* monoclinic hafnium oxide [P21/c, no. 14], Mo interstitial defect, charge -1, spin 1/2, about C1 symmetry, nucleus: Hf with 7 O at 2.04 to 2.25 Å, 5.28 Å from the atom with the most spin: r²SCAN on HSE06 geometries (remark: hardly checked against measurements for such a metal; the isotropic part lacks core polarization) isotropic component of the ¹⁷⁷Hf hyperfine tensor 5.67 MHz, axial part (A∥ − A_iso)/2 of the ¹⁷⁷Hf hyperfine tensor 0.63 MHz
* ordered Hf0.5Zr0.5O2 [Pc, no. 7], H interstitial defect complexed with a H interstitial defect, polar orthorhombic phase, Hf and Zr in alternate (001) planes, charge -1, spin 1/2, about C1 symmetry, nucleus: Hf with 7 O at 2.06 to 2.24 Å, 6.36 Å from the atom with the most spin, mean of 2 alike: r²SCAN on HSE06 geometries (remark: hardly checked against measurements for such a metal; this charge is never the stable one; the isotropic part lacks core polarization) isotropic component of the ¹⁷⁷Hf hyperfine tensor 16.3 MHz, axial part (A∥ − A_iso)/2 of the ¹⁷⁷Hf hyperfine tensor 0.44 MHz